With HISS, we obtain for a Si vacancy (V_Si) near the interface of a coherent Si0.5Ge0.5 film on Si(001) (located in Si, interface 1 at a distance of 3.4 Å) (remark: one site in one model; one charge is only metastable; the same calculation in HSE06 missed its lab check) an E(+2/+1) − E_V, with E_V of Si0.5Ge0.5 of -0.34 eV and an E(+1/0) − E_V, with E_V of Si0.5Ge0.5 of -0.04 eV.
Calculations on a Si dangling bond (backed by two Si and one Ge, a centre of the Pb family) with added F near the interface of SiO2 on Si0.5Ge0.5(001) strained to Si (0.9 Å into the Si0.5Ge0.5 from interface 1) with HISS (remark: one site in one model; one charge is only metastable; a lower structure may be missing; the passivant doesn't stay bonded at the defect; the defect moves or rebonds away from this site; its rebonding leaves an atom further out short of a bond; its depth differs with its charge; the same calculation in HSE06 missed its lab check) yield an E(0/-2) − E_V, with E_V of Si0.5Ge0.5 of 1.98 eV and an E(-1/-2) − E_V, with E_V of Si0.5Ge0.5 of 1.33 eV.